## Ge$_{4}$RuP$_{4}$ in P1, #1, +3% biaxial strain parallel to (001)
vdW-DF3-opt2 results
computed direct band gap: 0.923 eV